DFT results

hexagonal Al3 Ta4 in P6/mmm, neutral point defect N_i, 28-atom cell, Al-rich; PBEsol; ΔE_f -0.99 eV
cubic Mo1 V1 in Pm-3m, (110) slab, 12.9 Å film; LDA; WF 4.55 eV